crystal  space group  theory  states at the Fermi level [per eV per atom]
Ca5Zn2Bi5  C2/m  r²SCAN+rVV10  0.35